Calculated properties

formula, space group, method, calculated band gap [eV]
Sr₄Au₆AlGa, Fmm2, BEEF-vdW, 0.00